{"formula": "delafossite CuYO2", "sg": "R-3m", "xc": "r2SCAN+SOC", "valence-band spin-splitting energy [meV]": 0.00, "spin-splitting coefficient αVB [eV Å]": 0.00, "conduction band spin-splitting energy [meV]": 0.00, "conduction band spin splitting parameter αc [eV Å]": 0.00}
{"formula": "Ba3La2MoO9", "sg": "P-3m1", "xc": "r2SCAN+SOC", "valence-band spin-splitting energy [meV]": 0.00, "spin-splitting coefficient αVB [eV Å]": 0.00, "conduction band spin-splitting energy [meV]": 0.00, "conduction band spin splitting parameter αc [eV Å]": 0.00}
{"formula": "monoclinic ThSe2Cl2", "sg": "C2/m", "xc": "r2SCAN+SOC", "valence-band spin-splitting energy [meV]": 0.00, "spin-splitting coefficient αVB [eV Å]": 0.00, "conduction band spin-splitting energy [meV]": 0.00, "conduction band spin splitting parameter αc [eV Å]": 0.00}
{"formula": "tetragonal KRb3Te2", "sg": "P-4m2", "xc": "r2SCAN+SOC", "valence-band spin-splitting energy [meV]": 0.00, "conduction band spin-splitting energy [meV]": 0.00}
{"formula": "CaTa2O6", "sg": "P42/mnm", "xc": "r2SCAN+SOC", "valence-band spin-splitting energy [meV]": 0.00, "spin-splitting coefficient αVB [eV Å]": 0.00, "conduction band spin-splitting energy [meV]": 0.00, "conduction band spin splitting parameter αc [eV Å]": 0.00}
{"formula": "monoclinic CsLiSO3·2H2O", "sg": "Cm", "xc": "r2SCAN+SOC", "valence-band spin-splitting energy [meV]": 0.00, "conduction band spin-splitting energy [meV]": 7}
{"formula": "Cs2SiB4S9", "sg": "C2", "xc": "r2SCAN+SOC", "valence-band spin-splitting energy [meV]": 0.00, "conduction band spin-splitting energy [meV]": 4}
{"formula": "monoclinic Bi2TeO5", "sg": "P21/c", "xc": "r2SCAN+SOC", "valence-band spin-splitting energy [meV]": 0.00, "spin-splitting coefficient αVB [eV Å]": 0.00, "conduction band spin-splitting energy [meV]": 0.00, "conduction band spin splitting parameter αc [eV Å]": 0.00}